Simulation summary

compound & symmetry & case & method & remark & result \\
\hline
GaN & #186 & indium on the gallium sublattice at a threading mixed dislocation with b = 1/3⟨11-23⟩, Burgers vector b = 1/3⟨11-23⟩, ξ ∥ [0001], glide plane (1-100), most stable core structure found, defect spacing of 10.4 Å along the dislocation line & dielectric-dependent r2SCAN hybrid on r2SCAN geometries & the same calculation in r2SCAN missed its lab check in Si; may not be converged with the cell's size & binding energy to the dislocation in charge state 0 (positive = attractive) 1.18 eV \\
N on O's site in amorphous In-Ga-Zn oxide (In:Ga:Zn = 1:2:1) & - & Fermi level at the conduction band minimum, against ½N2 and ½O2 & HSE06 & a learned potential made the glass; not checked against measurements, and a related check on crystals missed & SD of E$_{form}$ over sites (charge state +1) 0.56 eV; SD of E$_{form}$ over sites (charge state -1) 0.31 eV \\
silicon (100) surface, 2×1 dimer reconstruction, with one chlorine atom on each dimer atom & - & SiH3Cl adsorbed, supercell area 1.18 nm², p$_{gas}$ = 10 Pa & transition-state theory on r2SCAN+rVV10 & not checked against measurements & log10 of the equilibrium site occupancy (fraction of sites) by the intact molecule at 250 °C, neglecting reactions -9.4 \\
zinc-blende GaP & F-43m & F on P's site, neutral, F relaxed off the site, like an interstitial beside a vacancy, 1e20 defects/cm³ & PBEsol (partly with r2SCAN force constants) + T-matrix and Boltzmann transport & the same calculation in r2SCAN missed its lab check; rough, as an atom is too loosely held to be harmonic & mean phonon-defect scattering rate τ⁻¹ at a frequency of 0.5 THz 0.056 ns⁻¹; mean phonon-defect scattering rate τ⁻¹ at a frequency of 1 THz 1.1 ns⁻¹; mean phonon-defect scattering rate τ⁻¹ at a frequency of 1.5 THz 11 ns⁻¹; mean phonon-defect scattering rate τ⁻¹ at a frequency of 2 THz 98 ns⁻¹; mean phonon-defect scattering rate τ⁻¹ at a frequency of 3 THz 71 ns⁻¹ \\
near-interface O vacancy in the nitrided SiO$_2$/4H-SiC system on the polar (0001) and (000-1) faces & - & 0.9 Å into the amorphous SiO2 from interface 1, the Si face, (0001), of 4H-SiC against nitrided SiO2 & HISS & one site in one model; shallow levels aren't counted & thermodynamically stable charge state with E$_F$ at the 4H-SiC valence band maximum 2 e \\
TaC & #225 & neutral missing tantalum atom & optB86b-vdW on r2SCAN geometries & not checked against measurements & E$_{form}$ vs. elemental bulk Ta 3.87 eV \\
amorphous SiO$_2$ film surface with an areal OH density of 4.1/nm² & - & reaction O-[C3H9Si]* + CoCp2 → O-Co(C5H5)* + [C3H9Si]C5H5 (CoCp2 = bis(cyclopentadienyl)cobalt) at a full inhibitor layer of (dimethylamino)trimethylsilane (bound by SiMe3(NMe2) + H* → SiC3H9* + C2H7N; 2.8 per nm²), less one molecule per cell,, supercell area 1.45 nm², p$_{gas}$ = 10 Pa & transition-state theory on r2SCAN+rVV10 & not checked against measurements; a structure isn't fully relaxed; from a constrained structure, not a true saddle; one patch of a glass that a learned potential made; the slab has a lower form; with estimated vibrations & log10 of the frequency factor for reaction of the adsorbed molecule in s⁻¹ at 250 °C 10.8; log10(k/s⁻¹) from the adsorbed state at 250 °C -19.9 \\
rutile TiO$_2$ & - & (001)-oriented I212121 film, biaxial misfit strain u$_m$ = +0.5%, parent rutile cell axes ordered a ≤ b & PBEsol on r2SCAN+rVV10 geometries & not checked against measurements; its symmetry isn't settled & average Born effective charge of Ti along the a axis 6.21 e; average Ti Born charge Z* parallel to b 6.21 e; mean Z*$_{cc}$(Ti) 7.67 e; average Born effective charge of O along the a axis -3.10 e; average O Born charge Z* parallel to b -3.10 e; mean Z*$_{cc}$(O) -3.84 e \\
Zr$_2$Al$_2$O$_7$ with an amorphous structure & - & reaction Al-O + HF → Al-F + H-O of one molecule with one Al-O bond, for cleavage of an individual 1.84 Å Al–O bond chosen for a low-lying transition state, target Al bearing 5 O, departing O shared by 2 Al and 1 Zr at 99° and 106° to that bond & r2SCAN+rVV10 & this method missed its lab check on reaction energies; a learned potential made the glass; other bonds change too; the search is unsure in glasses with a metal; the molecule falls apart with no barrier; the attacked bond doesn't fully break & reaction free energy ΔG (T = 25 °C, p = 1 bar for each gas) -0.76 eV; reaction free energy ΔG (T = 400 °C, p = 1 bar for each gas) -0.16 eV; reaction free energy ΔG (T = 900 °C, p = 1 bar for each gas) 0.61 eV \\
gaseous AlH2(iBu) & - & name: dihydrido(isobutyl)aluminium & ωB97M-V//ωB97X-D3(BJ) & - & vertical ionization potential 9.66 eV; AIE 8.64 eV \\
substitution step from [AsO$_2$(OH)$_2$]⁻ to [AsO$_2$(H$_3$SiO$_4$)(OH)]⁻ in water (H$_4$SiO$_4$ consumed, H$_2$O released) & - & ligand, in any protonation state: silicate & PBE0-D3(BJ)/SMD//B3LYP-D4 with 12 explicit outer waters & not checked against measurements, and ωB97M-V/SMD's mean absolute error on binding constants is 1.8 log units & logarithm of the equilibrium constant (log_10 K) at 25 °C -1.9 \\
polar orthorhombic (Pca21) HfO2 with La on 3.12% of the cation sites and F on 1.56% of the anion sites & - & stress-free, one quasi-random Hf31LaO63F cell, uniform polarization reversal with the polar and spacer layers swapping roles & LDA & the same calculation in r2SCAN+rVV10 missed its lab check; real films switch at far lower fields & intrinsic coercive field from the maximum slope of the switching path, forward 20.5 MV/cm; theoretical intrinsic coercivity from the steepest slope of the polarization-reversal path, backward 19.0 MV/cm \\
melt-quenched amorphous InGaZnO$_4$ (quench rate 3 K/ps) & - & Zn atom (bonded to 4 O; 3.79 Å from the defect) at an O vacancy holding one H (charge -1; as H on metal; the missing O was bonded to 1 In, 1 Ga and 2 Zn; nearest metals Ga at 1.7 Å, Zn at 1.9 Å, In at 2.4 Å, Zn at 2.5 Å and Ga at 3.5 Å) & HSE06 on r2SCAN geometries & such values missed their lab check; a learned potential made the glass; it may ionize in a larger cell; metals trap two of the electrons, and in HSE06 such forms are almost never as stable as charge +1; the sign means little, as η is near 1 & ⁶⁷Zn NQCC (C_Q) -30.8 MHz \\
wurtzite-type AlN with magnesium substituted on 16.7% and titanium on 16.7% of the cation sites & - & (0001) monodomain film, in-plane biaxial strain +3%, a single quasi-random Al$_{32}$Mg$_8$Ti$_8$N$_{48}$ configuration & LDA & not checked against measurements & piezoelectric constant e$_{31}$ -0.60 C/m²; piezoelectric constant e$_{15}$ -0.09 C/m²; e31,f -4.56 C/m² \\
clean GaAs(111)B-2×2 & - & reaction H2(g) → H* + H* (dissociative adsorption) at two atoms of one trimer (bare As and bare As), 1.66 nm² cell & RPBE//r2SCAN+rVV10 & r2SCAN+rVV10 missed its lab check on barriers & activation energy from the adsorbed state 2.08 eV; saddle-point energy relative to the separated reactants 2.08 eV; reverse barrier height E$_b$,rev 1.63 eV \\
reaction FeH(CO)$_2$(g) → Fe(CO)$_2$(g) + H(g) & - & - & ωB97M-V//ωB97X-D3(BJ) & not checked against measurements; the double hybrid and the other functionals disagree; a ground state's spin is unsure & dissociation energy at 0 K 2.48 eV \\